DFT results

Formula  Space group  Case  Method  Remark  Surface energy [J/m2]  observed
Pt2Al3  P-3m1  (10-10) facet, 3.7 Å film  PBE  -  1.85  -
vacancy-ordered double perovskite Rb2TiCl6  Fm-3m  (111) surface, 5.7 Å film  LDA  doubtful: it includes the strain energy of another functional's geometry  0.15  -
LaAlGe  I41md  (110) facet, 7.6 Å film  LDA  -  1.20  -
B1 PbTe  -  (110) facet, 9.2 Å film  PET-OMat-S (machine-learned potential)  -  0.19  -
NiSi  Pmmn  (100) surface, 10.4 Å film  PET-OMat-S (machine-learned potential)  -  1.60  -
ScGaO3  C2/m  (100) facet, 18.8 Å film  MACE-MPA-0 (machine-learned potential)  -  0.54  -
TiNbSi2  Immm  (010) surface, 8.9 Å film  rev-vdW-DF2  doubtful: it includes the strain energy of another functional's geometry  1.55  -
α-Ti  -  (0001) facet, 9.2 Å film  PET-OMAD-S (machine-learned potential)  -  1.90  Ti (P63/mmc): mean surface energy = 1.7 J/m²
MnP-type NiGe  -  (100) facet, 8.0 Å film  PET-OMat-S (machine-learned potential)  -  1.63  -
ordered In0.5Ga0.5N  R-3m  (11-20) facet, 6.3 Å film  PBE  doubtful: it includes the strain energy of another functional's geometry  1.10  -
InN  -  (11-20) facet, 7.2 Å film  PET-OMat-S (machine-learned potential)  -  1.26  -
NiAs-type PtBi  -  (11-20) facet, 8.7 Å film  PBE  doubtful: it includes the strain energy of another functional's geometry  0.72  -